Calculated properties

LuAP (LuAlO₃), V_Lu⁰ center, Lu-rich
functional: r2SCAN meta-GGA
formation energy: 13.8 eV

Hf₅Pt₂Cu₃In₃Sn₂ (R3m), V_Cu⁰ center, Cu-rich
functional: r2SCAN+rVV10
formation energy: 1.9 eV

TaO(AsO₄) (P4/n), V_O⁰ center, O-rich
functional: HSE06 hybrid DFT
formation energy: 2.5 eV

In4AlN5 (C2221), neutral N vacancy, N-rich
functional: r2SCAN meta-GGA
formation energy: 0.7 eV